Computed values

α-cristobalite SiO2(101) terminated by 4.9 non-geminal single silanol groups per nm², reaction Al-O-H* + Hf(NMe2)4 → Al-O-Hf(NMe2)3* + HNMe2 (next cycle's ligand exchange; following O-H* + AlMe3 → O-AlMe2* + CH4 and then O-AlMe2* + H2O → O-AlMe(OH)* + CH4 and then O-AlMe(OH)* + H2O → O-Al(OH)2* + CH4; the grafted Al is bonded to one O and one OH of the surface), in-plane supercell area 1.63 nm²
functional: rev-vdW-DF2//r2SCAN+rVV10
remark: r2SCAN+rVV10 missed its lab check on barriers; a barrierless path may exist; a higher saddle may lie on the way; a lower path may exist; other bonds change too; the starting surface has a lower form
surface reaction barrier from the adsorbed reactant, E_act: 0.62 eV
apparent barrier referenced to separated reactants: -1.28 eV
ΔE‡_rev (adsorbed products): 0.78 eV